DFT results

1. In5Al3As8 in P222, neutral Al-on-In antisite (site 3 of 4), 32-atom cell: r²SCAN average nearest-neighbor outward relaxation at the defect site -0.138 angstrom, maximum host-atom displacement 0.139 angstrom
2. tetragonal Ca2Au4AgGa3 in P-4m2, neutral vacancy on the Ca sublattice (VCa), simulation box of 30 atoms: r²SCAN average nearest-neighbor outward relaxation at the defect site -0.003 angstrom, maximum host-atom displacement 0.100 angstrom
3. tetragonal La2Ag3InAl4 in P-4m2, neutral Ag on the La site (AgLa), simulation box of 30 atoms: r²SCAN average nearest-neighbor outward relaxation at the defect site 0.006 angstrom, maximum host-atom displacement 0.072 angstrom
4. trigonal HfSn2Pt2S10 in P3m1, neutral S on the Pt site (SPt) (site 2 of 2), simulation box of 45 atoms: r2SCAN+rVV10 average nearest-neighbor outward relaxation at the defect site 0.071 angstrom, maximum host-atom displacement 0.081 angstrom